Simulation summary

| compound | symmetry | functional | remark | result |
|---|---|---|---|---|
| BeZnS$_{2}$ | Pmc2$_{1}$, no. 26 | SG4 | - | harmonic average of the effective mass of holes over crystal directions 0.577 m₀; G$_{VRH}$ 45.01 GPa; aggregate Young's modulus Y (VRH) 115.3 GPa; total-energy difference E − E_I-42d 12.08 meV atom⁻¹; Hill-averaged Poisson ratio 0.281 |
| BaSr4N2Te2 | C2/m | PBEsol+D3 | doubtful: it relaxed to a cell whose proportions differ from the given one's by over 8% | harmonic average of the effective mass of holes over crystal directions 1.346 m₀ |
| BeZnSi$_{2}$P$_{4}$ | I-4, no. 82 | r2SCAN meta-GGA | - | harmonic average of the effective mass of holes over crystal directions 0.318 m₀ |
| BaPdO$_{3}$ | P6$_{3}$/mmc, no. 194 | TASK | doubtful | harmonic average of the effective mass of holes over crystal directions 3.288 m₀ |
| dicalcium silicate | P2$_{1}$/m, no. 11 | DFT (PBEsol) | doubtful | harmonic average of the effective mass of holes over crystal directions 2.788 m₀ |
| LiSrSb | P4/nmm, no. 129 | DFT (PBEsol) | doubtful | harmonic average of the effective mass of holes over crystal directions 0.265 m₀ |
| BaSi4O9 | C2 | DFT (PBEsol) | doubtful | harmonic average of the effective mass of holes over crystal directions 2.084 m₀ |
| Mg$_{5}$ZnTeS$_{2}$Se$_{3}$ | P1, no. 1 | DFT-LDA | - | harmonic average of the effective mass of holes over crystal directions 0.539 m₀; enthalpy of mixing ΔH$_{mix}$ from the R3 end members Mg$_{5}$ZnS$_{3}$Se$_{3}$ and Mg$_{5}$ZnTe$_{3}$Se$_{3}$ -0.421 meV atom⁻¹ |
| PbHg$_{2}$MgTe$_{4}$ | I-4, no. 82 | DFT-LDA | - | harmonic average of the effective mass of holes over crystal directions 0.707 m₀; G$_{VRH}$ 4.60 GPa; aggregate Young's modulus Y (VRH) 13.34 GPa; elastic constant C$_{11}$ 54.20 GPa; elastic constant C$_{12}$ 41.65 GPa |
| Sr$_{2}$BiSbO$_{6}$ | R-3, no. 148 | r2SCAN meta-GGA | - | harmonic average of the effective mass of holes over crystal directions 1.059 m₀ |
| MgCu$_{2}$GeTe$_{3}$Se | Cm, no. 8 | r2SCAN meta-GGA | - | harmonic average of the effective mass of holes over crystal directions 0.301 m₀ |
| MgAs$_{2}$ | I4$_{1}$22, no. 98 | HSE12s | - | harmonic average of the effective mass of holes over crystal directions 0.331 m₀; G$_{VRH}$ 20.99 GPa; aggregate Young's modulus Y (VRH) 54.02 GPa; elastic constant C$_{11}$ 51.83 GPa; elastic constant C$_{12}$ 37.19 GPa; elastic constant C$_{13}$ 29.38 GPa |
| SrAl$_{2}$Te$_{4}$ | Cccm, no. 66 | r2SCAN meta-GGA | doubtful | harmonic average of the effective mass of holes over crystal directions 0.551 m₀ |
| silver aluminum telluride | P-4m2, no. 115 | WC | - | harmonic average of the effective mass of holes over crystal directions 0.195 m₀ |
| SrLa2O4 | C2/m | r²SCAN+D3(BJ) | - | harmonic average of the effective mass of holes over crystal directions 2.456 m₀ |
| Cd3HgF8 | Pm | PBEsol+D3(BJ) | doubtful | harmonic average of the effective mass of holes over crystal directions 6.364 m₀ |
| Pb3Sn2SeTe4 | R3m | r2SCAN meta-GGA | - | harmonic average of the effective mass of holes over crystal directions 0.086 m₀ |
| FrLuSe$_{2}$ | R-3m, no. 166 | r²SCAN+SOC | - | harmonic average of the effective mass of holes over crystal directions 0.431 m₀ |
| KAuSe2O8 | P-1 | TASK | doubtful | harmonic average of the effective mass of holes over crystal directions 4.797 m₀ |
| ordered Ba$_{0.75}$Ca$_{0.25}$Se | Pm-3m, no. 221 | DFT (PBEsol) | - | harmonic average of the effective mass of holes over crystal directions 0.429 m₀; G$_{VRH}$ 24.24 GPa; aggregate Young's modulus Y (VRH) 61.06 GPa; maximum zone-centre phonon frequency ω$_{max}$ of the modelled cell 138.3 cm-1; enthalpy of mixing ΔH$_{mix}$ from the Fm-3m end members BaSe and CaSe 67.57 meV atom⁻¹; Hill-averaged Poisson ratio 0.259 |
| Mg$_{3}$Zn$_{3}$S$_{5}$Se | P3m1, no. 156 | DFT-LDA | - | harmonic average of the effective mass of holes over crystal directions 0.411 m₀ |
| LiC2Se2 | C2/m | r2SCAN meta-GGA | - | harmonic average of the effective mass of holes over crystal directions 0.555 m₀ |
| Cs3RbNa2Sb2 | P3m1 | SG4 | doubtful | harmonic average of the effective mass of holes over crystal directions 0.811 m₀ |
| YAgF$_{4}$ | P4/mmm, no. 123 | DFT (PBEsol) | doubtful: two programs disagree under PBEsol | harmonic average of the effective mass of holes over crystal directions 8.179 m₀ |